Simulation summary

r2SCAN+rVV10 run on P42/nmc-phase ZrO2 whose cation sites are 6.25% Nb and whose anion sites are 3.12% N, stress-free, one quasi-random Zr30Nb2O62N2 cell finished: mean interatomic distance from Nb to its bonded neighbors = 1.948 Å